[HSE] V_O with added N near the a-ZrO2/a-SiO2 interface, at a depth of 1.2 Å in amorphous ZrO2 from interface 1 (remark: one site in one model; a metastable level; the defect moves or rebonds away from this site; includes a wider rearrangement of the stack; an unsure charge correction; this method missed its lab check): (+4/+3) charge transition level above the VBM of amorphous ZrO2 = 3.25 eV, (+3/+2) charge transition level above the VBM of amorphous ZrO2 = 2.22 eV
[r²SCAN] V_O with added H near the a-ZrO2/a-Al2O3 interface, at a depth of 0.9 Å in amorphous Al2O3 from interface 1 (remark: one site in one model; the passivant doesn't stay bonded at the defect; a nearby site is lower; a lower state of another sort isn't counted; includes a wider rearrangement of the stack; its depth differs with its charge; the same calculation in HSE06 missed its lab check): (+3/+1) charge transition level above the VBM of amorphous ZrO2 = 2.11 eV